compound & space group & functional & result \\
\hline
Pt$_2$Ru$_3$W$_3$ & Pmmm & r²SCAN & E$_f$ -0.14 eV atom⁻¹ \\
Tb3Os4Ge13 & Pm-3n & r²SCAN & DOS at the Fermi level (SOC included) 0.38 per eV per atom \\